tetragonal ordered GaP0.4Sb0.6 (No. 119) / optB86b-vdW (remark: doubtful: it includes the strain energy of another functional's geometry) / formation enthalpy: -0.17 eV atom⁻¹
cubic MgO2 (No. 205), biaxially strained by -3% in the (001) plane / LDA / atomic volume: 8.7 A^3/atom